Formula; Space group; Case; Method; Remark; Result
Al7BN8; Cm, no. 8; molybdenum at the boron position (Mo(B)), atomically ordered alloy; r²SCAN; this charge state isn't settled; "distance from the Mo atom to its nearest neighbour, N (charge 0) 2.09 Å; displacement of the Mo atom from the lattice site (charge 0) 0.28 Å"
c-BN; -; molybdenum at the boron position (Mo(B)); HSE06; -; "distance from the Mo atom to its nearest neighbour, N (charge +2) 1.82 Å; displacement of the Mo atom from the lattice site (charge +2) 0.04 Å; distance from the Mo atom to its nearest neighbour, N (charge +1) 1.85 Å; displacement of the Mo atom from the lattice site (charge +1) 0.03 Å; distance from the Mo atom to its nearest neighbour, N (charge 0) 1.84 Å; displacement of the Mo atom from the lattice site (charge 0) 0.13 Å"